Simulation summary

compound  symmetry  experiment  method  superconducting temperature by anisotropic Eliashberg theory [K]
CdSc8S4  I4/m  -  anisotropic Eliashberg theory in PBEsol  0.4
Li10BaMg2  Fmmm  -  anisotropic Eliashberg theory in PBEsol  0.3
LiSn3Se4  I4/mmm  -  anisotropic Eliashberg theory in PBEsol  5.6
Mo2GaC MAX phase  -  superconducting temperature 4 K (MAX phase)  anisotropic Eliashberg theory in PBEsol  7.2
TiCu5  F-43m  -  anisotropic Eliashberg theory in PBEsol  8.8
CaDy4Zn5  P4/mmm  -  anisotropic Eliashberg theory in PBEsol  2.9
D022 NbAl3  I4/mmm  NbAl3 (tI8 (Al3Ti type), I4/mmm): superconducting temperature 0.64 K  anisotropic Eliashberg theory in PBEsol  0.0
Y3As2Se  Immm  -  anisotropic Eliashberg theory in PBEsol  0.0
Tc2Si  I4/mmm  -  anisotropic Eliashberg theory in PBEsol  1.1
Mo7Tc  P4/mmm  -  anisotropic Eliashberg theory in PBEsol  10.0
Sc2Ru12P7  P-6  -  anisotropic Eliashberg theory in PBEsol  0.7
ZrCu4Ag  F-43m  -  anisotropic Eliashberg theory in PBEsol  1.3
TiVPbC  P-3m1  -  anisotropic Eliashberg theory in PBEsol  0.4
BaPd2In3  Cmcm  -  anisotropic Eliashberg theory in PBEsol  0.3
Zr3Ru  P4/mmm  -  anisotropic Eliashberg theory in PBEsol  1.9
BaPdGa6  P4/mmm  -  anisotropic Eliashberg theory in PBEsol  0.5
Ti4SiN2  Cmcm  -  anisotropic Eliashberg theory in PBEsol  0.3
ScZrTcRu  F-43m  -  anisotropic Eliashberg theory in PBEsol  3.4
ordered ScSe0.75S0.25  Cmmm  -  anisotropic Eliashberg theory in PBEsol  1.0
Sc8C2N3  C2/m  -  anisotropic Eliashberg theory in PBEsol  3.6
YZr3N4  Pm-3m  -  anisotropic Eliashberg theory in PBEsol  5.5
V3GaC  Cmcm  -  anisotropic Eliashberg theory in PBEsol  0.8
La3PtSi2  Pnma  -  anisotropic Eliashberg theory in PBEsol  0.4
PtTe5  P2/m  -  anisotropic Eliashberg theory in PBEsol  0.2